First-principles data

formula & space group & theory & result \\
\hline
Hf$_{3}$TiSe$_{8}$ & No. 10 & rVV10 & formation energy -1.22 eV per atom \\
ScIBr & P21/m & MS-PBEl & DOS near E$_{F}$ (about ±0.4 eV) 0.685 states/eV per atom \\